Computed values

r2SCAN with HSE06 band edges run on rock-salt MgS [Fm-3m], scandium replacing magnesium (Sc_Mg), in the growth that favours it most (remark: further charges may be stable) finished: defect formation energy at mid-gap = -0.61 eV
r2SCAN+rVV10 with HSE06 band edges run on Zr3Sn2Se8 [C2/m], zirconium self-interstitial (Zr_i), in the growth that favours it most (remark: further charges may be stable) finished: defect formation energy at mid-gap = -0.24 eV
r2SCAN with HSE06 band edges run on hexagonal BaTiO3 [P63/mmc], Ti vacancy, site 4f at 1/3 2/3 0.65, in the growth that favours it most (remark: The perfect crystal gains by a distortion that a defect or a carrier set off in another calculation, so it is probably unstable at 0 K, and these numbers are for the undistorted form) finished: defect formation energy at mid-gap = 1.32 eV
r2SCAN with HSE06 band edges run on Mg3Nb2O8 [Cmce], interstitial hydrogen (H_i), in the growth that favours it most finished: defect formation energy at mid-gap = 0.07 eV